At the r2SCAN level, Y3RhIr2Zn2Sn (space group No. 38) shows a field gradient's asymmetry (Sn) of 0.25.
At the r²SCAN + spin-orbit coupling level, CmPo2O5Br (space group I4/mmm) shows a magnetic anisotropy constant of -0.63 MJ/m³ and a magnetic anisotropy energy of -0.58 meV per magnetic atom.